Computed values

At the r²SCAN+rVV10 level, t-phase ZrO₂ (space group P42/nmc) with 3.12 cation% Ga and 3.12 cation% Nb (fully relaxed, single Zr₃₀GaNbO₆₄ SQS) shows a mean Bader charge of Ga of 1.99 e, a mean Bader charge of Zr of 2.70 e, a mean Bader charge of Nb of 2.85 e and a mean Bader charge of O of -1.34 e.

According to r²SCAN+rVV10, t-phase ZrO₂ (space group P42/nmc) with 12.5 cation% Ga and 12.5 cation% Ta (fully relaxed, single Zr₂₄Ga₄Ta₄O₆₄ SQS) has a mean Bader charge of Ga of 2.01 e, a mean Bader charge of Zr of 2.69 e, a mean Bader charge of Ta of 3.03 e and a mean Bader charge of O of -1.32 e.

According to r²SCAN+rVV10, t-phase ZrO₂ (space group P42/nmc) with 12.5 cation% Ga and 12.5 cation% Nb (fully relaxed, single Zr₂₄Ga₄Nb₄O₆₄ SQS) (remark: the tetragonal cell is distorted, and is tetragonal only on average) has a mean Bader charge of Ga of 2.01 e, a mean Bader charge of Zr of 2.69 e, a mean Bader charge of Nb of 2.87 e and a mean Bader charge of O of -1.31 e.

At the r²SCAN+rVV10 level, zinc blende Al₀.₈₃Sc₀.₁₇N doped with 33.3% Ga on the cation sites (fully relaxed, single Al₂₄Ga₁₆Sc₈N₄₈ SQS) shows a mean Bader charge of Ga of 1.62 e, a mean Bader charge of Sc of 1.87 e, a mean Bader charge of Al of 2.49 e and a mean Bader charge of N of -2.10 e.

At the r²SCAN+rVV10 level, wurtzite-type GaN with boron substituted on 16.7% of the cation sites ((0001) growth plane, +1% biaxial strain, disorder represented by a single quasi-random Ga₄₀B₈N₄₈ supercell) shows a mean Bader charge of Ga of 1.66 e, a mean Bader charge of B of 2.19 e and a mean Bader charge of N of -1.74 e.

According to r²SCAN+rVV10, Mg+Si co-substituted rocksalt GaN (cation-site fractions: 25% Mg, 25% Si) (fully relaxed, single Ga₂₄Mg₁₂Si₁₂N₄₈ SQS) has a mean Bader charge of Ga of 1.74 e, a mean Bader charge of Si of 3.11 e, a mean Bader charge of Mg of 1.72 e and a mean Bader charge of N of -2.07 e.

At the r²SCAN+rVV10 level, zinc-blende GaN co-doped with 8.33% Mg on the cation sublattice and 8.33% O on the anion sublattice (fully relaxed, single Ga₄₄Mg₄N₄₄O₄ SQS) shows a mean Bader charge of Ga of 1.66 e, a mean Bader charge of Mg of 1.70 e, a mean Bader charge of O of -1.46 e and a mean Bader charge of N of -1.68 e.

At the r²SCAN+rVV10 level, layered hexagonal (held flat) GaN with Zn on 33.3% of the cation sites and Ta on 16.7% of the cation sites (stress-free, one quasi-random Ga24Zn16Ta8N48 cell) shows a mean Bader charge of Ga of 1.69 e, a mean Bader charge of Ta of 2.55 e, a mean Bader charge of Zn of 1.13 e and a mean Bader charge of N of -1.65 e.

At the r²SCAN+rVV10 level, layered hexagonal (held flat) GaN with Y on 33.3% of the cation sites (clamped to the wurtzite phase's (0001) plane at +3% biaxial strain, one quasi-random Ga32Y16N48 cell) shows a mean Bader charge of Ga of 1.62 e, a mean Bader charge of Y of 1.98 e and a mean Bader charge of N of -1.74 e.

According to r²SCAN+rVV10, Pca2₁ Hf₀.₅Zr₀.₅O₂ with 12.5% Ga on cation sites, compensated by vacancies on 3.12% of O sites ((001) growth plane, +2% biaxial strain, disorder represented by a single quasi-random Hf₁₄Zr₁₄Ga₄O₆₂ supercell) (remark: the polar phase is strongly distorted) has a mean Bader charge of Ga of 1.99 e, a mean Bader charge of Hf of 2.72 e, a mean Bader charge of Zr of 2.69 e and a mean Bader charge of O of -1.35 e.

According to r²SCAN+rVV10, zinc blende GaN doped with 33.3% Yb on the cation sites (fully relaxed, single Ga₃₂Yb₁₆N₄₈ SQS) has a mean Bader charge of Ga of 1.61 e, a mean Bader charge of Yb of 1.91 e and a mean Bader charge of N of -1.71 e.

According to r²SCAN+rVV10, Pca2₁ ZrO₂ with 6.25% Ga on cation sites, compensated by vacancies on 1.56% of O sites ((001) growth plane, 0% biaxial strain, disorder represented by a single quasi-random Zr₃₀Ga₂O₆₃ supercell) has a mean Bader charge of Ga of 2.01 e, a mean Bader charge of Zr of 2.69 e and a mean Bader charge of O of -1.34 e.

According to r²SCAN+rVV10, Ca-Ta co-doped h-BN-like GaN (4.17% Ca, 2.08% Ta of cation sites), constrained to be planar (fully relaxed, single Ga₄₅Ca₂TaN₄₈ SQS) has a mean Bader charge of Ga of 1.70 e, a mean Bader charge of Ca of 1.42 e, a mean Bader charge of Ta of 2.56 e and a mean Bader charge of N of -1.70 e.

According to r²SCAN+rVV10, layered hexagonal (held flat) GaN with Zn on 4.17% of the cation sites and O on 4.17% of the anion sites (stress-free, one quasi-random Ga46Zn2N46O2 cell) has a mean Bader charge of Ga of 1.71 e, a mean Bader charge of Zn of 1.19 e, a mean Bader charge of N of -1.70 e and a mean Bader charge of O of -1.36 e.

At the r²SCAN+rVV10 level, zinc blende GaN with Y on 4.17% of the cation sites (stress-free, one quasi-random Ga46Y2N48 cell) shows a mean Bader charge of Ga of 1.65 e, a mean Bader charge of Y of 1.99 e and a mean Bader charge of N of -1.66 e.

According to r²SCAN+rVV10, wurtzite Ga0.75Sc0.25N with Al on 25% of the cation sites (stress-free, one quasi-random Ga24Sc12Al12N48 cell) has a mean Bader charge of Ga of 1.64 e, a mean Bader charge of Al of 2.49 e, a mean Bader charge of Sc of 1.89 e and a mean Bader charge of N of -1.92 e.